{"compound": "La₂Ir₂RhHg", "space_group": "C2/m, No. 12", "method": "OFR2", "remark": "doubtful: it includes the strain energy of another functional's geometry", "excess enthalpy over a mechanical mixture of R3̄m La₂Rh₃Hg and R3̄m La₂Ir₃Hg [meV per atom]": -3.503}